Q: What does r2SCAN give for As4Ir4SeTe3 (space group R3)?
A: The strong-absorption onset (α = 10 μm⁻¹) is 1.951 eV, the reflectance at 589 nm is 47.62 %, the RI at 589 nm is 5.348, the extinction coefficient k at 589 nm is 0.735, the RI at 193 nm is 1.717 and the extinction coefficient k at 193 nm is 2.506.

Task: estimate the DD-RSH-CAM result for zircon-type lutetium orthovanadate.
Answer: strong-absorption onset (α = 10 μm⁻¹) 6.584 eV, reflectance at 589 nm 10.64 %, RI at 589 nm 1.968, extinction coefficient k at 589 nm 0.000, RI at 193 nm 2.685 and extinction coefficient k at 193 nm 0.072

Task: estimate the r2SCAN result for the cesium thallium potassium sulfide CsTl3K4S4 (space group Pm).
Answer: strong-absorption onset (α = 10 μm⁻¹) 2.724 eV, reflectance at 589 nm 21.16 %, RI at 589 nm 2.702, extinction coefficient k at 589 nm 0.056, RI at 193 nm 1.196 and extinction coefficient k at 193 nm 0.940

Q: What does HSEsol give for AsF6Ge6NO8 (space group R3)?
A: The strong-absorption onset (α = 10 μm⁻¹) is 3.602 eV, the reflectance at 589 nm is 10.19 %, the RI at 589 nm is 1.938, the extinction coefficient k at 589 nm is 0.000, the RI at 193 nm is 2.415 and the extinction coefficient k at 193 nm is 1.262.

Task: estimate the rev-vdW-DF2 result for PtS2 (platinum disulfide) (space group P63mc).
Answer: strong-absorption onset (α = 10 μm⁻¹) 1.387 eV, reflectance at 589 nm 52.11 %, RI at 589 nm 4.522, extinction coefficient k at 589 nm 2.697, RI at 193 nm 2.618 and extinction coefficient k at 193 nm 1.518

Task: estimate the HSE06 result for Mg4ZnSTeSe3 (space group P1).
Answer: strong-absorption onset (α = 10 μm⁻¹) 4.562 eV, reflectance at 589 nm 14.70 %, RI at 589 nm 2.244, extinction coefficient k at 589 nm 0.000, RI at 193 nm 2.610 and extinction coefficient k at 193 nm 1.923

Task: estimate the mBJ result for the tin lead titanium oxide SnPbTi2O6 (space group I4mm).
Answer: strong-absorption onset (α = 10 μm⁻¹) 2.886 eV, reflectance at 589 nm 17.57 %, RI at 589 nm 2.443, extinction coefficient k at 589 nm 0.000, RI at 193 nm 2.816 and extinction coefficient k at 193 nm 1.374

Task: estimate the HSE06+D3 result for the zirconium titanium platinum sulfide Zr2TiPtS8 (space group P2/m).
Answer: strong-absorption onset (α = 10 μm⁻¹) 1.895 eV, reflectance at 589 nm 32.39 %, RI at 589 nm 3.477, extinction coefficient k at 589 nm 0.727, RI at 193 nm 2.168 and extinction coefficient k at 193 nm 1.395